Calculated properties

Task: estimate the r2SCAN result for the (10-10) surface of Sc2Mg3Sn3 [P63/mcm].
Answer: surface energy per unit area 0.94 J m⁻²

Task: estimate the r2SCAN+rVV10 result for the (103) surface plane of cadmium thioaluminate (CdAl2S4) [I-42m].
Answer: surface energy per unit area 0.71 J m⁻²

Q: What does r2SCAN give for the (1-10) surface plane of Sr16Bi8Sc7RhO48 [P-1] (remark: may be polar)?
A: The surface energy per unit area is 1.20 J m⁻².

Task: estimate the r2SCAN result for the (131) surface plane of HfGeSi [Cmcm].
Answer: surface energy per unit area 1.32 J m⁻²

Task: estimate the r2SCAN result for the (01-12) surface of Y2(CN2)3 [R-3c].
Answer: surface energy per unit area 0.54 J m⁻²

Q: What does r2SCAN+rVV10 give for the (001) surface plane of KBa3Hf3O8F3 [P4/nmm]?
A: The surface energy per unit area is 0.29 J m⁻².

Task: estimate the r2SCAN result for the (010) surface plane of MnFe5Si4 [C2/m].
Answer: surface energy per unit area 2.04 J m⁻²

Q: What does r2SCAN give for the (10-11) surface of InAs3O9 [P-6c2] (remark: perhaps lowered by a distortion)?
A: The surface energy per unit area is 0.69 J m⁻².

Q: What does r2SCAN give for the (10-1) surface of V2MoC3 [C2/m]?
A: The surface energy per unit area is 1.27 J m⁻².

Q: What does r2SCAN give for the (101) surface of NaLaTi2O6 [Cmmm]?
A: The surface energy per unit area is 1.16 J m⁻².

Task: estimate the r2SCAN result for the (001) surface plane of Lu2Os [I4/mmm].
Answer: surface energy per unit area 0.76 J m⁻²

Task: estimate the r2SCAN result for the (110) surface of Be4SeS3 [Pmn21].
Answer: surface energy per unit area 0.59 J m⁻²

Q: What does r2SCAN give for the (111) surface of Mg5Ag9 [P4/mmm]?
A: The surface energy per unit area is 0.96 J m⁻².

Task: estimate the r2SCAN result for the (110) surface plane of ScRu2Ga [Fm-3m].
Answer: surface energy per unit area 1.80 J m⁻²

Q: What does r2SCAN give for the (105) surface plane of Cd2Pb3Bi [I41/amd]?
A: The surface energy per unit area is 0.35 J m⁻².

Task: estimate the r2SCAN result for the (10-2) surface plane of Lu7RhGe4O20 [P1].
Answer: surface energy per unit area 1.11 J m⁻²